| Formula | Symmetry | Method | States at the Fermi level [per eV per atom] |
|---|---|---|---|
| trigonal IrMgO6Ru | P-31c | r²SCAN | 0.41 |
| orthorhombic C5Ni2Y4 | Pmm2 | r²SCAN | 0.24 |
| monoclinic Co3Fe2Pt4 | C2/m | r²SCAN | 0.56 |
| monoclinic GeSc6Se3Si2 | C2/m | r²SCAN | 0.16 |
| CuAgAu2 | P4/mmm | r²SCAN | 0.27 |
| tetragonal AgGa2 | I4/mcm | r²SCAN | 0.36 |
| La3Pd3Ge | Imm2 | r²SCAN | 0.53 |
| monoclinic Ca2GaSi | P2_1/m | r²SCAN | 0.37 |